{"formula": "bare α-Al2O3 (0001) substrate", "case": "surface Al atom (bonded to 3 O, and to N of the adsorbate; 0.5 Å above the adsorbate-free surface's top heavy atom) beside reacted Ta(NMe2)5 (split into C8H24N4Ta (on Al and O) and C2H6N (on Al)), surface coverage 0.73 nm⁻²", "xc": "HSE06 ΔSCF on r²SCAN+rVV10 geometries", "remark": "its lab check passed, but had no case like this; other products may be lower", "Al 2p3/2 core-level shift with respect to the substrate line [eV]": -1.34}
{"formula": "clean RuAl(110)", "case": "surface Al atom (bonded to 6 Ru and 3 Al, and to Sn of the adsorbate; 0.1 Å below the adsorbate-free surface's top heavy atom; one of 2 alike) beside intact adsorbed Sn(NMe2)4, surface coverage 1.00 nm⁻²", "xc": "RPBE ΔSCF on r²SCAN+rVV10 geometries", "remark": "its lab check passed, but had no case like this; partly dissociated, with a bond stretched by over 18%; at best metastable, as a reacted form is lower", "Al 2p3/2 core-level shift with respect to the substrate line [eV]": 0.12}